Calculated properties

WB (C2/c), Ir substituting for W, 1 in 14 / rev-vdW-DF2 (remark: doubtful: it includes the strain energy of another functional's geometry) / energy of substitution 1.45 eV
ordered Hf1.5Zr1.5C2N (P-3m1), S-for-N substitution, 1-in-6 replacement / GGA-PBEsol / energy of substitution 1.48 eV
B1 niobium carbide, Cu-for-Nb substitution, 1-in-16 replacement / r2SCAN+SOC / energy of substitution 4.77 eV
ordered TiTa0.75Nb0.25C2 (P-1), S-for-C substitution (site 4 of 4), 1-in-16 replacement / HSE06 hybrid DFT (remark: doubtful: it includes the strain energy of another functional's geometry) / energy of substitution 0.98 eV
CdGe2O5 (P-1), Cu-for-Cd substitution, 1-in-4 replacement / SevenNet-l3i5 (machine-learned potential) / energy of substitution 1.96 eV
chalcopyrite-type zinc germanium phosphide, Nb-for-Zn substitution, 1-in-8 replacement / HSE06 hybrid DFT (remark: doubtful: it includes the strain energy of another functional's geometry) / energy of substitution 1.71 eV
In3AlP2Sb2 (Pm), Sn substituting for P (next to 1 Al and 3 In), 1 in 8 / mBEEF (remark: doubtful: it includes the strain energy of another functional's geometry) / energy of substitution 1.45 eV
Au9AgIn2 (P4/mmm), Pd-for-Au substitution (site 2 of 4), 1-in-18 replacement / HSE06 hybrid DFT (remark: doubtful: it includes the strain energy of another functional's geometry) / energy of substitution -1.00 eV
alpha-tungsten trioxide (P4/ncc), Zn-for-W substitution, 1-in-8 replacement / GGA-PBEsol (remark: doubtful: the cell isn't fully relaxed) / energy of substitution 11.03 eV
Hf3FeN (Cmcm), Al substituting for Fe, 1 in 6 / r2SCAN+rVV10 (remark: doubtful: it includes the strain energy of another functional's geometry) / energy of substitution -0.39 eV
AgCrTiS4 (I2_12_12_1), Te-for-S substitution (next to 1 Ag, 2 Cr and 1 Ti), 1-in-16 replacement / mBEEF (remark: doubtful: it includes the strain energy of another functional's geometry) / energy of substitution 1.21 eV
δ-Al3Ni2, Si-for-Ni substitution, 1-in-18 replacement / HSE06 hybrid DFT / energy of substitution 1.56 eV
V7Pt (Im-3m), Ni substituting for Pt, 1 in 4 / HSE06 hybrid DFT / energy of substitution 2.08 eV
chalcopyrite zinc tin arsenide, Fe-for-Zn substitution, 1-in-8 replacement / r2SCAN+rVV10 (remark: doubtful: it includes the strain energy of another functional's geometry) / energy of substitution 1.19 eV
Si2CN4 (Pc), Ni-for-Si substitution, 1-in-8 replacement / GGA-PBEsol (remark: doubtful: the cell isn't fully relaxed) / energy of substitution 6.68 eV
CaLa2Pd3 (P4/mmm), Sr-for-La substitution, 1-in-8 replacement / r2SCAN+D3(BJ)-ATM / energy of substitution 0.27 eV
ordered W0.25Mo0.75SeTe (Pmm2), Fe-for-Mo substitution (site 3 of 3), 1-in-6 replacement / HSE06 hybrid DFT (remark: doubtful: it includes the strain energy of another functional's geometry) / energy of substitution 2.95 eV
CrPt5P (P4/mmm), Co-for-Cr substitution, 1-in-4 replacement / MACE-MPA-0 (machine-learned potential) / energy of substitution 0.69 eV
CdBi2PbO6 (R3), F-for-O substitution (site 1 of 2), 1-in-24 replacement / WC (remark: doubtful: it includes the strain energy of another functional's geometry) / energy of substitution -0.30 eV
Ca4Al3Si (Pmm2), As-for-Si substitution, 1-in-4 replacement / HSE06 hybrid DFT / energy of substitution -1.38 eV
Bi2Si3O9 (P6_3/m), Se-for-Bi substitution, 1-in-4 replacement / GGA-PBEsol / energy of substitution 4.78 eV
Mg2VO4 (Fd-3m), P substituting for O, 1 in 16 / HSE06 hybrid DFT (remark: doubtful: it includes the strain energy of another functional's geometry) / energy of substitution 6.59 eV
Sn2Ge5 (P-1), Si substituting for Ge (site 2 of 5), 1 in 20 / HSE06 hybrid DFT / energy of substitution 0.11 eV
TaV2Ge6 (C222), Mo-for-vanadium substitution, 1-in-8 replacement / GGA-PBEsol / energy of substitution 0.18 eV